Formula; Space group; Method; Density of states within about 0.4 eV of the Fermi level [states/eV per atom]
Hf₃Ni₂Zn₉; Immm; GGA-PBEsol; 0.481